compound  symmetry  functional  remark  excess enthalpy over a mechanical mixture of R3 Zn2HfSnO6 and R3 Mg2HfSnO6 [meV per atom]
MgZnHfSnO6  R3  WC  doubtful: it includes the strain energy of another functional's geometry  1.275